cubic Y2O3 (Ia-3), Zr on Y's site next to a vacancy of Y, charge -1, spin 1/2, on the Y site with 6 O at a mean 2.28 Å and the Y site with 6 O at a mean 2.28 Å, about C1 symmetry, nucleus: O with 3 Y at 2.28 to 2.40 Å, with the most spin / hybrid DFT (HSE06) (remark: this charge is never the stable one) / principal ¹⁷O hyperfine value (smallest in size): 84.9 MHz / principal ¹⁷O hyperfine value (middle in size): 86.0 MHz / principal ¹⁷O hyperfine value (largest in size): -293 MHz / core-polarization part of the isotropic ¹⁷O hyperfine coupling: 107 MHz
cubic Al₄Sb₃As (#215), point defect Ti_Al, ordered alloy / DD-RSH-CAM / distance from the Ti atom to its nearest neighbour, As (charge 0): 2.56 Å / displacement of the Ti atom from the lattice site (charge 0): 0.16 Å / distance from the Ti atom to its nearest neighbour, As (charge -1): 2.62 Å / displacement of the Ti atom from the lattice site (charge -1): 0.11 Å
GaN(0001) with three Cl for every four top Ga atoms, reaction Ga(OCH3)* + Cl* + CH3OH(g) → Ga(OCH3)2* + HCl(g) at a top Ga atom (originally bonded to 3 N and 2 Cl), 1.05 nm² surface cell / r²SCAN+rVV10 (remark: not checked against measurements; a state may be metastable; the polar slab has an unscreened field) / reaction energy of the ligand's uptake: 0.19 eV
amorphous SiO₂ surface at a coverage of 4.1 OH per nm², Zr atom (in C2H6NZr; bonded to N, and to 4 O of the surface) of the adsorbed product of the step O-H* + (O)2Zr(NMe2)2* → (O)3Zr(NMe2)* + HNMe2 (earlier: Zr(NMe2)4 binds at O-H and loses NMe2 as HNMe2, then the grafted group loses NMe2 as HNMe2 to another O-H), coverage = 0.69/nm2 / PBEsol ΔSCF on r²SCAN+rVV10 geometries (remark: not checked against measurements; one small patch, and a learned potential made the glass; the surface is metastable, as it has a lower form; the product may have lower forms; less sure for a transition metal in a compound) / core-level Zr 3d5/2 binding-energy shift (relative to Zr bonded to 4 N in gaseous Zr(NMe2)4): 2.46 eV
hexagonal MoP (#187), free-standing 0.65 nm thick (11-20) film, 4 atomic layers thick, top surface covered by an ordered chlorine overlayer at 5.6 atoms nm⁻², T = 300 K, current ∥ [11̄00] / RPBE on rescaled r²SCAN geometries (remark: not checked against measurements; functionals differ widely on its moments; the adsorbed atoms are so close that they probably repel and overlap) / ballistic conductance per width: 3.39 G₀/nm / ballistic conductance per cross-sectional area: 0.403 ×10¹⁵ S/m² / ratio to the bulk's ballistic conductance per area: 0.676 / ratio to the bulk's conductivity (at the same constant relaxation time): 0.236 / share of the ballistic conductance in the better-conducting spin channel: 52 % / ratio to the clean film's ballistic conductance (along the same crystal direction): 1.11
wurtzite ZnO (#186), point defect Pd_Zn, q = +1, S = 3/2, without phonon–carrier scattering, n_def = 1×10²⁰ cm⁻³ / HSE06 (partly with r²SCAN force constants) + T-matrix and Boltzmann transport (remark: the same calculation in r2SCAN missed its lab check on dopants that give free carriers; the defect's scattering is probably a little low; leaves out scattering by the defect's spin or reorientation) / mean phonon-defect scattering rate (1.5 THz): 2.1 ns⁻¹ / mean phonon-defect scattering rate (2 THz): 17 ns⁻¹ / mean phonon-defect scattering rate (3 THz): 42 ns⁻¹ / mean phonon-defect scattering rate (4 THz): 36 ns⁻¹
amorphous mixed oxide of indium, gallium and zinc in the atomic proportions 1:1:2, O atom (bonded to 2 In and 1 Zn; to 2 In and 2 Zn without the defect; 2.91 Å from the defect) at an O vacancy holding one H (charge -1; as H on metal; the missing O was bonded to 1 In, 1 Ga and 2 Zn; nearest metals In at 1.6 Å, Ga at 1.6 Å, Zn at 2.5 Å, Ga at 2.9 Å and Zn at 2.9 Å) / DFT (r2SCAN) (remark: not checked against measurements; a learned potential made the glass; metals trap two of the electrons, and in HSE06 such forms are almost never as stable as charge +1; without the cell's charged background, about 0.2 eV higher per unit of positive charge; with the core hole its sign may differ) / initial-state O 1s binding-energy shift (relative to its element's mean in the defect-free film): -0.37 eV / initial-state O 1s binding-energy shift (relative to the same atom without the defect): -0.43 eV
gas-phase oxidative addition of H₂S to MoCl₄ to form MoH(SH)Cl₄ / transition-state theory with Eckart tunneling on ωB97M-V//ωB97X-D3(BJ) (remark: this method missed its lab check on rates; needs a change of spin, so may be far slower; another path, which needs no crossing of spins, may set the rate; may be far slower at low pressure) / log10 of the rate constant in cm³ molecule⁻¹ s⁻¹ (100 °C, singlet path, high-pressure limit): -33.5 / log10 of the rate constant in cm³ molecule⁻¹ s⁻¹ (200 °C, singlet path, high-pressure limit): -29.3 / log10 of the rate constant in cm³ molecule⁻¹ s⁻¹ (300 °C, singlet path, high-pressure limit): -26.6 / log10 of the rate constant in cm³ molecule⁻¹ s⁻¹ (400 °C, singlet path, high-pressure limit): -24.6
trigonal Pd₂Al₃ (#164), D5_13, shear on the (0001) plane in the [1̄21̄0] direction, remaining stresses relaxed to zero / DFT (r2SCAN) (remark: the indices depend on the axes' setting, which may be turned 180° about c from the usual one) / volume change (at 1.4% shear strain): 0.0 % / volume change (at 3.5% shear strain): 0.0 % / volume change (at 7% shear strain): 0.2 % / volume change (at 10.5% shear strain): 0.3 % / volume change (at 14% shear strain): 0.6 % / volume change (at 17.5% shear strain): 0.7 %
pristine Ru(0001), band of the symmetric W-F stretch of F bonded to W (one mode per cell) at the reacting site after the step WF5* → WF4* + F* (earlier: WF6 dissociates at its bond to F), cell area 1.0 nm² / DFT-PBEsol (remark: not checked against measurements; the product may have lower forms) / infrared intensity (per cell, field normal to the surface): 57 km/mol
Zn diffusion along the coincidence interface of Rh(111) with N-terminated TiN(111), matched at 16:13 surface cells, rotated by 13.9°, TiN strained by -0.4% and -0.4% / DFT-PBEsol (remark: the same calculation in r2SCAN missed its lab check; an idealized interface) / energy of the substitutional Zn above the most stable state of Zn there: 0.00 eV / energy of the pair of substitutional Zn and a vacancy on Rh sites above the most stable state of Zn there: 0.71 eV
m-ZrO₂(010) with TiN(001) top and bottom electrodes and 5.5 additional O atoms per nm², Zr atom (bonded to 6 O at 2.04 to 2.26 Å and 1 F at 2.21 Å; bonded to the added F; 3.4 Å into the monoclinic ZrO2(010) from the electrode's outer plane) at interstitial F (2.1 Å into the monoclinic ZrO2(010) from the electrode's outer plane) in a stack / PBEsol ΔSCF on r²SCAN geometries (remark: atoms' shifts narrowly missed their lab check; one small model of the interface; includes a wider rearrangement of the stack; without the defect, a final state screened by an electron from the metal, up to 1 eV under the poorly screened one; a final state screened by an electron from the metal, up to 1 eV under the poorly screened one) / core-level Zr 3d binding-energy shift (relative to the same atom without the defect): 0.27 eV / initial-state part of the Zr 3d shift (relative to the same atom without the defect): 0.27 eV / final-state (screening) part of the Zr 3d shift (relative to the same atom without the defect): 0.00 eV
gas-phase protolysis Ru(CH2CHCH2)2(cod) + CH3OH → Ru(CH2CHCH2)(CH3O)(cod) + CH3CHCH2, cod: 1,5-cyclooctadiene / transition-state theory with Eckart tunneling on PBE0-D3(BJ)//ωB97X-D3(BJ) (remark: the same calculation in ωB97M-V missed its lab check on rates) / log10 of the rate constant in cm³ molecule⁻¹ s⁻¹ (100 °C, high-pressure limit): -25.9 / log10 of the rate constant in cm³ molecule⁻¹ s⁻¹ (200 °C, high-pressure limit): -23.5 / log10 of the rate constant in cm³ molecule⁻¹ s⁻¹ (300 °C, high-pressure limit): -21.9 / log10 of the rate constant in cm³ molecule⁻¹ s⁻¹ (400 °C, high-pressure limit): -20.8
In₂O₃ in the amorphous state, O atom (bonded to 4 In; 3.06 Å from the defect) at interstitial H (charge +1; as a hydroxyl; nearest metals In at 2.6 Å, In at 2.7 Å, In at 2.7 Å, In at 2.9 Å and In at 2.9 Å) / HSE06 on r²SCAN geometries (remark: such values missed their lab check; a learned potential made the glass) / quadrupole coupling C_Q of ¹⁷O: -3.03 MHz
B in an interstitial site at the Σ5 (210)[001] symmetric tilt grain boundary of fcc Cu, GB coverage: 1 B/(0.14 nm²), loading: tension along the GB normal, T: 0 K, lateral lattice: fixed, bicrystal: 30 sites, min. width: 3.6 Å, GB spacing: 12 Å, strain reference: clean bicrystal length / DFT (r2SCAN) (remark: not fully relaxed) / radius of the largest void, to the nearest nucleus (at 27% strain): 2.7 Å / largest lateral slip between neighbouring atoms (at 27% strain): 1.4 Å
amorphous In-Zn oxide (In:Zn = 2:1), Zn atom (neighbours O at 1.83, 1.85 and 2.01 Å; nearest metal In at 2.82 Å; 3.11 Å from the defect) at interstitial H (charge +1; as a hydroxyl; nearest metals Zn at 2.5 Å, In at 2.6 Å, In at 2.7 Å, In at 3.1 Å and Zn at 3.1 Å) / DFT (r2SCAN) (remark: not checked against measurements; a learned potential made the glass; includes a lasting rearrangement of the glass; without the cell's charged background, about 0.2 eV higher per unit of positive charge; with the core hole its sign may differ) / initial-state Zn 1s binding-energy shift (relative to its element's mean in the defect-free film): 0.93 eV / initial-state Zn 1s binding-energy shift (relative to the same atom without the defect): 0.67 eV
gaseous Fe(CO)4(PMe3)⁺, cation of: tetracarbonyl(trimethylphosphine)iron / ωB97M-V//ωB97X-D3(BJ) / ground-state spin multiplicity: 2
amorphous mixed oxide of indium, gallium and zinc in the atomic proportions 1:1:4, O atom (bonded to 4 Zn; 3.47 Å from the defect) at interstitial H (charge -1; as H on metal; nearest metals Zn at 1.6 Å, Zn at 1.8 Å, Zn at 2.7 Å, Zn at 3.0 Å and Ga at 3.1 Å) / DFT (r2SCAN) (remark: not checked against measurements; a learned potential made the glass; usually not the lowest form at this charge; without the cell's charged background, about 0.2 eV higher per unit of positive charge; with the core hole its sign may differ) / initial-state O 1s binding-energy shift (relative to its element's mean in the defect-free film): -0.04 eV / initial-state O 1s binding-energy shift (relative to the same atom without the defect): -0.24 eV
orthorhombic MgZnO₂ (#26), point defect Co_Mg, ordered alloy / r²SCAN with HSE06 band edges (remark: this method missed its lab check on levels) / zero phonon line (hole capture at charge 0): 1.96 eV / relaxation energy (hole capture at charge 0): 0.74 eV / mean phonon energy (hole capture at charge 0): 63 meV / lower bound on the Huang Rhys factor (hole capture at charge 0): 11.8 / classical barrier to nonradiative capture (hole capture at charge 0): 0.51 eV / emission width at 300 K (hole capture at charge 0): 0.55 eV
F diffusion along the Σ5 (310)[001] symmetric tilt grain boundary in bcc W / DFT-PBEsol (remark: the same calculation in r2SCAN missed its lab check) / segregation energy from its most stable site in bulk W (negative if bound): -2.77 eV
single Pb atom adsorbed on graphene / transition-state theory on rev-vdW-DF2 with r²SCAN+rVV10's prefactor (remark: the same calculation in r2SCAN+rVV10 missed its lab check on barriers; only a scale, as the barrier is under 3 kT) / rate per path of hopping in the easiest direction (25 °C): 2.3e+11 s⁻¹ / rate per path of hopping in the easiest direction (100 °C): 2.4e+11 s⁻¹ / rate per path of hopping in the easiest direction (250 °C): 2.5e+11 s⁻¹ / rate per path of hopping in the easiest direction (400 °C): 2.6e+11 s⁻¹
monoclinic GaAl₇N₈ (#8), point defect Ce_Ga, ordered alloy / DD-RSH-CAM / distance from the Ce atom to its nearest neighbour, N (charge +1): 2.14 Å / displacement of the Ce atom from the lattice site (charge +1): 0.05 Å / distance from the Ce atom to its nearest neighbour, N (charge 0): 2.23 Å / displacement of the Ce atom from the lattice site (charge 0): 0.02 Å
V_O near the interfaces of a ZrO₂/SiO₂ bilayer on Si(001), 0.1 Å into the amorphous SiO2 from interface 3, the second interface of SiO2 with ZrO2, at a site bonded to 3 Zr, Fermi level at the VBM of Si, against O2 molecules / HISS (remark: one site in one model; not checked against measurements) / formation energy (charge +1): 5.48 eV / formation energy (charge 0): 6.09 eV
zincblende AlAs (#216), point defect Ge_As, q = +1, S = 2/2, without phonon–carrier scattering, n_def = 1×10²⁰ cm⁻³ / r²SCAN + T-matrix and Boltzmann transport (remark: this method missed its lab check on dopants that give free carriers; leaves out scattering by the defect's spin or reorientation; rough, as its electronic state depends on the k-points; sensitive to a small gap between the defect's levels) / mean phonon-defect scattering rate from the mass change alone (0.5 THz): 1.5e-05 ns⁻¹ / mean phonon-defect scattering rate from the mass change alone (1 THz): 0.00026 ns⁻¹ / mean phonon-defect scattering rate from the mass change alone (1.5 THz): 0.0016 ns⁻¹ / mean phonon-defect scattering rate from the mass change alone (2 THz): 0.0075 ns⁻¹ / mean phonon-defect scattering rate from the mass change alone (3 THz): 0.081 ns⁻¹ / mean phonon-defect scattering rate from the mass change alone (4 THz): 0.094 ns⁻¹